* aqueous Hf(OH)$_3$-OHf(OH)$_3$ + H$_2$O$_2$ reaction (Hf–O cleaved, etchant O–O bond preserved, HfO$_2$ cluster model), 3 further explicit waters, etchant at 1 mol/L, a path on which the metal first binds the new group: ωB97M-V/SMD//B3LYP-D4 (remark: this method missed its lab check; the metal has fewer neighbors than in many solids, so may react far more easily than its film; the metal may hold too few waters; ωB97M-V's barriers on metals are below measured ones; forms with a further bridge, which can be much lower, were left out) ΔΔG‡_solv (continuum model, 25 °C) -28.1 kJ mol⁻¹, ΔZPVE term in ΔG‡ (25 °C) 2.7 kJ mol⁻¹